bilayer of MoSSe (S-Mo-Se from the bottom) in AbA AcA stacking, sites lettered from the bottom, anions in capitals / HSE06-D3(BJ) on r2SCAN+rVV10 geometries (remark: not checked against measurements) / electrostatic potential step (vacuum above minus below): 1529.1 mV
a bilayer of WSSe (Se-W-S from the bottom) on MoSSe (Se-Mo-S from the bottom) midway between AbA BcB and AbA CaC stacking, sites lettered from the bottom, anions in capitals, strained to a common lattice / optB86b-vdW (remark: not checked against measurements) / electrostatic potential step (vacuum above minus below): -1353.0 mV
a parallel bilayer of MoSe2 in AbA BcB stacking, sites lettered from the bottom, anions in capitals / rev-vdW-DF2 (remark: not checked against measurements) / electrostatic potential step (vacuum above minus below): -54.5 mV / interlayer shear mode of rigid layers: 17.8 cm-1 / interlayer breathing mode of rigid layers: 29.5 cm-1 / splitting of the top two valence bands at K: 59 meV / mean electrostatic potential at the upper layer's atoms minus the lower's: -51.8 mV
5-layer stack of WS2 in AbA BcB CbC AcA CaC stacking, sites lettered from the bottom, anions in capitals / HSE06-D3(BJ) on r2SCAN+rVV10 geometries (remark: not checked against measurements) / electrostatic potential step (vacuum above minus below): 1.1 mV / out-of-plane 2D polarization (positive upward): 0.010 pC/m
an antiparallel bilayer of SnS2 on GaS midway between AbbA BaC and AbbA CbA stacking, sites lettered from the bottom, anions in capitals, strained to a common lattice / optB86b-vdW (remark: not checked against measurements) / electrostatic potential step (vacuum above minus below): -43.7 mV
Janus H-MoSTe monolayer (Te-Mo-S, S facing up) on a single WSe₂ layer in AbA BaB registry, sites lettered from the bottom, anions in capitals, strained to a common lattice / optB86b-vdW (remark: not checked against measurements) / electrostatic potential step (vacuum above minus below): -1381.8 mV / interlayer shear mode of rigid layers: 18.2 cm-1 / interlayer breathing mode of rigid layers: 28.3 cm-1
WSSe monolayer stacked on a WSe₂ monolayer in the AbA BaB configuration with its S-W-Se planes running upward, sites lettered from the bottom, anions in capitals, strained to a common lattice / optB86b-vdW (remark: not checked against measurements) / electrostatic potential step (vacuum above minus below): 641.9 mV / interlayer shear mode of rigid layers: 15.6 cm-1 / interlayer breathing mode of rigid layers: 27.5 cm-1
5-layer stack of WSe2 in AbA CaC AbA BcB CbC stacking, sites lettered from the bottom, anions in capitals / HSE06-D3(BJ) on r2SCAN+rVV10 geometries (remark: not checked against measurements) / electrostatic potential step (vacuum above minus below): -46.7 mV / out-of-plane 2D polarization (positive upward): -0.413 pC/m
5-layer stack of BN in Ab Ca Ab Ca Ac stacking, sites lettered from the bottom, anions in capitals / HSE06-D3(BJ) on r2SCAN+rVV10 geometries (remark: not checked against measurements) / electrostatic potential step (vacuum above minus below): -114.2 mV / out-of-plane 2D polarization (positive upward): -1.011 pC/m
parallel bilayer of PtS2 on HfS2 in AbC CaB stacking, sites lettered from the bottom, anions in capitals, strained to a common lattice / HSE06-D3(BJ) on r2SCAN+rVV10 geometries (remark: not checked against measurements) / electrostatic potential step (vacuum above minus below): 53.2 mV
parallel bilayer of HfSe2 on ZrSe2 midway between AbC AbC and AbC BcA stacking, sites lettered from the bottom, anions in capitals, strained to a common lattice / HSE06-D3(BJ) on r2SCAN+rVV10 geometries (remark: not checked against measurements) / electrostatic potential step (vacuum above minus below): 23.4 mV
parallel bilayer of boron phosphide on MoS2 in AbA Ab stacking, sites lettered from the bottom, anions in capitals, strained to a common lattice / optB86b-vdW (remark: not checked against measurements) / electrostatic potential step (vacuum above minus below): 145.3 mV